Simulation summary

## ordered NbS1.5Se0.5, 2D form
PET-MAD-S 1.6 (machine-learned potential) results
formation enthalpy: -1.15 eV per atom

## ordered Hf0.5Zr0.5O2 (P-4m2), under biaxial strain of +1.5% in the (001) plane
DFT (LDA) results
calculated lowest direct bandgap: 3.938 eV

## HfPt3Si4 (Pm), +2.4% strain applied along the [100] axis
DFT-r2SCAN results
maximum first-shell Si–neighbour separation r_max: 2.874 Å
average lateral strain: -0.906 %

## RbNiCl3 (P63/mmc), -3% biaxial strain in the (0001) plane, other dimensions held
PET-OMat-S (machine-learned potential) results
remark: without LO-TO splitting
maximum zone-center phonon frequency (no LO-TO splitting): 282 cm^-1

## ordered AgTa0.5Nb0.5O3 (P4/m)
mBJ results
directional harmonic mean hole mass ⟨1/m_h*⟩⁻¹: 1.416 m_e

## AlB3N4 (Imm2), at a pressure of 4.5 GPa
rev-vdW-DF2 results
mean atomic volume: 9.4 Å3/atom

## Co2Pt2PdNi (C2/m), -0.5% biaxial strain in the (001) plane
EAM (force field) results
energy relative to the unstrained structure: 0.535 meV/atom
mean in-plane stress σ_∥ (positive = tensile): -1.316 GPa

## Cs4H4O16SSe3 (P1), applied [100]–[010] shear of +4.5%
MACE-MPA-0 (machine-learned potential) results
energy relative to the unstrained structure: 0.544 meV/atom
shearing stress: 0.210 GPa

## SnPb4SSe4 (I4mm), +1% uniaxial strain along [100]
rev-vdW-DF2 results
energy relative to the unstrained structure: 0.413 meV/atom
uniaxial normal stress (compression negative): 0.481 GPa

## AsTa (P63/mmc)
DFT-PBEsol results
shear sound speed (polycrystalline): 2.981 km s⁻¹
Debye temperature from elastic constants: 383.4 K

## O4TiV (I-4m2), under biaxial strain of -3% in the (110) plane
MACE-MPA-0 (machine-learned potential) results
mean atomic volume: 11.3 Å3/atom

## Ba2ZrTiO6 (Fm-3m)
SevenNet-l3i5 (machine-learned potential) results
mean atomic volume: 14.2 Å3/atom